Calculated properties

Calculations on Cs2CaVBr6 (cesium calcium vanadium bromide) (space group R-3m) with r2SCAN+U+rVV10 yield a hole mass (in the ab plane) of 14 m_e.

Calculations on Ti2Rh4Zn3 intermetallic (space group P-3m1) with r2SCAN yield a states at the Fermi level of 0.41 per eV per atom.

With r2SCAN+rVV10, we obtain for K2Ce2SnSe6 (potassium cerium tin selenide) (space group C2/m) an energy above hull of 75 meV/atom, a cohesive energy of 4.27 eV/atom, a density of 4.46 g/cm³ and a formation energy with spin-orbit coupling of -1.524 eV/atom.

With r2SCAN+rVV10 shifted to the HSE06 gap, we obtain for Na3Ca2PaSe6 (sodium calcium protactinium selenide) (space group C2/m) a refractive index at long wavelengths of 2.27, an electronic permittivity of 5.14, a refractive index at 589 nm of 2.41, a birefringence at long wavelengths of 0.071, a birefringence at 589 nm of 0.091 and a Abbe number of 11.

With r2SCAN, we obtain for HfNiIrGa (space group F-43m) an electrons per atom (filled shells, Hf 5d) of 3.1, a band centre from the Fermi level (filled shells, Hf 5d) of -3.53 eV, an electrons per atom (filled shells, Ni 3d) of 8.8, a band centre from the Fermi level (filled shells, Ni 3d) of -2.54 eV, an electrons per atom (filled shells, Ir 5d) of 8.0 and a band centre from the Fermi level (filled shells, Ir 5d) of -3.52 eV.

Calculations on CaY2Cu4Ga2 intermetallic (space group C2/m) with r2SCAN yield a states at the Fermi level per eV per atom of its element (Ca 3d) of 0.40, a states at the Fermi level per eV per atom of its element (Y 4d) of 1.03, a states at the Fermi level per eV per atom of its element (Cu 3d) of 0.10, a states at the Fermi level per eV per atom of its element (Ga 4s) of 0.024 and a states at the Fermi level per eV per atom of its element (Ga 4p) of 0.49.

With r2SCAN, we obtain for NiInPaS3 (nickel indium protactinium sulfide) (space group Cmcm) a calculated least direct gap of 0.63 eV and a calculated band gap with spin-orbit coupling of 0.41 eV.

With r2SCAN, we obtain for V4Ni2C (vanadium nickel carbide) (space group Fd-3m) a field gradient Vzz (Ni) of -3.36 ×10²¹ V/m², a field gradient's asymmetry (Ni) of 0.38, a quadrupole coupling size (Ni) of 13.2 MHz, a highest NQR line (Ni) of 6.74 MHz, a field gradient Vzz (C) of -0.09 ×10²¹ V/m² and a field gradient's asymmetry (C) of 0.00.

Calculations on Pt2InGe (platinum indium germanide) (space group Pbcm) with r2SCAN yield a calculated band gap with spin-orbit coupling of 0.00 eV.

Calculations on Ca3Rh2In2 intermetallic (space group Pbcm) with r2SCAN yield a formation energy of -0.58 eV/atom.

Calculations on SnTaNbO6 (space group P-31c) with r2SCAN yield a hole mass (in the ab plane) of 0.67 m_e and a hole mass (along c) of 0.57 m_e.

Calculations on NiMgSiO4 (space group Pnma) with r2SCAN+U yield a nearest neighbours (Si–O) of 1.62 Å, a nearest neighbours (Mg–O) of 2.05 Å and a nearest neighbours (Ni–O) of 2.07 Å.

With r2SCAN, we obtain for Y2Pt3GaSn4 intermetallic (space group P-4m2) a resistivity times mean free path along worst axis of 49.9 ×10⁻¹⁶ Ω m².

With r2SCAN, we obtain for ScMg2Pd2Zn intermetallic (space group Pmc21) a permittivity at 633 nm (ε1) of -12 and a permittivity at 633 nm (ε2) of 16.

With r2SCAN, we obtain for Ca3Rh2Zn4 intermetallic (space group C2/m) an elastic constant (C11) of 77.9 GPa, an elastic constant (C12) of 45.5 GPa, an elastic constant (C13) of 33.8 GPa, an elastic constant (C22) of 112 GPa, an elastic constant (C23) of 35.6 GPa and an elastic constant (C33) of 101 GPa.

Calculations on ZrSnSe2S2 (space group Pmn21) with r2SCAN+rVV10 yield an electron effective mass of 0.55 m_e.